Formula; Space group; System; Functional; Result
CsRbCaClI3; Imm2; -; MS-B86bl; ΔH_f -1.8 eV/atom
LuCuIn3; I4mm; -; r²SCAN; ΔH_f -0.2 eV/atom
B5P3Sb2; R3m; +1% biaxial strain in the (0001) plane; HSE; theoretical E_gap 0.8 eV
CuAuSn; P4/nmm; -; r²SCAN; "electronic DOS in a window of about ±0.2 eV centered on the Fermi energy 0.348 states/eV per atom; Drude plasma energy ħω_p averaged over directions 7.521 eV; ab-plane unscreened plasma frequency 7.530 eV; c-axis Drude plasma frequency 7.504 eV; direction-averaged resistivity scaling figure of merit (ρ_0λ) 10.06 10⁻¹⁶ Ω m²; ρ_0λ within the basal plane 9.917 10⁻¹⁶ Ω m²"